Calculated properties

formula & symmetry & theory & theoretical electronic band gap [eV] & experiment \\
\hline
LiReO2F4 & P-421m & r²SCAN+rVV10 & 3.74 & - \\
LaPtGe & I41md & DFT-PBE & 0.00 & band gap 0 eV (tI12 (LaPtSi type), a metal, no gap) \\